H at an O vacancy near the interface of SiO$_{2}$ with the polar faces of 4H-SiC, depth 0.7 Å in a-SiO$_{2}$ from interface 2, on C-face 4H-SiC (000$\bar{1}$) by r2SCAN (remark: one site in one model; shallow levels aren't counted) -> stable charge state in the p-type limit (E$_{F}$ at the top of the 4H-SiC valence band) 1 e, q at E$_{F}$ = E$_{CBM}$ (4H-SiC) -1 e